CaTiIr2Ge (space group I-4m2, #119); r2SCAN meta-GGA; atomic volume 18.5 Å³ per atom
BaRu2Sn2B (space group P4/mmm); r2SCAN meta-GGA; atomic volume 20.5 Å³ per atom
Ge3O4 (space group P42/mbc, #135); r2SCAN meta-GGA; atomic volume 13.0 Å³ per atom
SrIr (space group Cmcm, #63); r2SCAN meta-GGA; atomic volume 27.9 Å³ per atom
Mg2Pd7Sb2 (space group Imm2, #44); r2SCAN meta-GGA; atomic volume 16.8 Å³ per atom
BaAgAu3 (space group Cmcm); r2SCAN meta-GGA; atomic volume 24.5 Å³ per atom
V2PdPt (space group P4/mmm, #123); r2SCAN meta-GGA; atomic volume 14.2 Å³ per atom
Y4Rh3Zn (space group Pmmm, #47); r2SCAN meta-GGA; atomic volume 20.5 Å³ per atom